Compound	Space group	System	Functional	Remark	Formation energy [eV per atom]
SiF4	C2/c, no. 15	-	LDA	doubtful: it includes the strain energy of another functional's geometry	-3.3
Al2Sr2Se5	Ima2, no. 46	-	PBEsol	-	-1.3
TlSe-type In0.5Ga0.5Se	-	I4/mcm before relaxation	r2SCAN	-	-0.6
PtCo2	C2/m, no. 12	FM	r2SCAN	doubtful: it includes the strain energy of another functional's geometry	-0.1